InGaSe2, sheet
functional: HSE06+D3(BJ)
theoretical band gap: 2.45 eV

triclinic ordered In0.25Al0.5Ga0.25As0.25P0.25Sb0.5 (space group P1), superlattice period 2 + 2
functional: EV93
electron effective mass: 0.21 m_e